{"compound": "BaCa12", "space_group": "I4/mmm", "method": "r²SCAN", "principal EFG component V_zz at the Ba site [×10²¹ V/m²]": 2.91, "EFG asymmetry parameter η at the Ba site": 0.00, "absolute value of eQV_zz/h at the barium nucleus [MHz]": 16.6, "highest zero-field quadrupole resonance frequency of the Ba nuclei [MHz]": 8.29}
{"compound": "Sr4GeP4", "space_group": "P42/nmc", "method": "r²SCAN+rVV10", "principal EFG component V_zz at the Sr site [×10²¹ V/m²]": -3.00, "EFG asymmetry parameter η at the Sr site": 0.64, "absolute value of eQV_zz/h at the strontium nucleus [MHz]": 22.1, "highest zero-field quadrupole resonance frequency of the Sr nuclei [MHz]": 3.56, "principal EFG component V_zz at the Ge site [×10²¹ V/m²]": 0.31, "EFG asymmetry parameter η at the Ge site": 0.00}
{"compound": "ZrGe2 (zirconium digermanide)", "space_group": "Cmcm", "method": "r²SCAN", "principal EFG component V_zz at the Zr site [×10²¹ V/m²]": -1.70, "EFG asymmetry parameter η at the Zr site": 0.32, "absolute value of eQV_zz/h at the zirconium nucleus [MHz]": 7.24, "highest zero-field quadrupole resonance frequency of the Zr nuclei [MHz]": 2.13}
{"compound": "SrPd4As3", "space_group": "P4/mmm", "method": "r²SCAN", "principal EFG component V_zz at the Sr site [×10²¹ V/m²]": -0.95, "EFG asymmetry parameter η at the Sr site": 0.00, "absolute value of eQV_zz/h at the strontium nucleus [MHz]": 7.01, "highest zero-field quadrupole resonance frequency of the Sr nuclei [MHz]": 1.17}
{"compound": "Ca2Zn3Ga", "space_group": "Cm", "method": "r²SCAN", "principal EFG component V_zz at the Ga site [×10²¹ V/m²]": 3.87, "EFG asymmetry parameter η at the Ga site": 0.43, "absolute value of eQV_zz/h at the gallium nucleus [MHz]": 16.0, "highest zero-field quadrupole resonance frequency of the Ga nuclei [MHz]": 8.24}
{"compound": "K2MgAu4S4", "space_group": "Ibam", "method": "r²SCAN", "principal EFG component V_zz at the K site [×10²¹ V/m²]": 0.70, "EFG asymmetry parameter η at the K site": 0.55, "absolute value of eQV_zz/h at the potassium nucleus [MHz]": 1.02, "highest zero-field quadrupole resonance frequency of the K nuclei [MHz]": 0.533, "principal EFG component V_zz at the Mg site [×10²¹ V/m²]": -1.26, "EFG asymmetry parameter η at the Mg site": 0.92}
{"compound": "Ti4Ir5Zn", "space_group": "P4/mmm", "method": "r²SCAN", "principal EFG component V_zz at the Zn site [×10²¹ V/m²]": -0.60, "EFG asymmetry parameter η at the Zn site": 0.00, "absolute value of eQV_zz/h at the zinc nucleus [MHz]": 1.76, "highest zero-field quadrupole resonance frequency of the Zn nuclei [MHz]": 0.527}
{"compound": "AgSnP14", "space_group": "Pnma", "method": "r²SCAN", "principal EFG component V_zz at the Ag site [×10²¹ V/m²]": -5.38, "EFG asymmetry parameter η at the Ag site": 0.77, "principal EFG component V_zz at the Sn site [×10²¹ V/m²]": -16.3, "EFG asymmetry parameter η at the Sn site": 0.46}